Calculated properties

1. oxygen vacancy with 2 added fluorine atoms near the interface of SiO₂ deposited on 4H-SiC(112̄0), 0.6 Å into the amorphous SiO2 from interface 1: r²SCAN (remark: one site in one model; not checked against measurements) Eb relative to 2 free F atoms (positive if bound), at fixed charge q = 0 9.45 eV, binding energy (positive if bound) relative to 2 free F atoms (Fermi level at the VBM of 4H-SiC) 9.45 eV, binding energy (positive if bound) relative to 2 free F atoms (Fermi level at mid-gap of 4H-SiC) 9.45 eV, binding energy (positive if bound) relative to 2 free F atoms (Fermi level at the CBM of 4H-SiC) 9.45 eV
2. V_O–2F complex near the o-HfO₂(100)/a-SiO₂ interface, 0.7 Å into the orthorhombic HfO2 from interface 1: r²SCAN (remark: one site in one model; includes a wider rearrangement of the stack; not checked against measurements) Eb relative to 2 free F atoms (positive if bound), at fixed charge q = +1 9.35 eV, Eb relative to 2 free F atoms (positive if bound), at fixed charge q = 0 12.50 eV, binding energy (positive if bound) relative to 2 free F atoms (Fermi level at the CBM of orthorhombic HfO2) 12.50 eV
3. V_O–2F complex near the o-Hf₀.₅Zr₀.₅O₂(100)/a-Al₂O₃ interface, 0.0 Å into the amorphous Al2O3 from interface 1: r²SCAN (remark: one site in one model; a lower structure may be missing; includes a wider rearrangement of the stack; not checked against measurements) Eb relative to 2 free F atoms (positive if bound), at fixed charge q = +2 6.36 eV, binding energy (positive if bound) relative to 2 free F atoms (Fermi level at the VBM of orthorhombic Hf0.5Zr0.5O2) 6.36 eV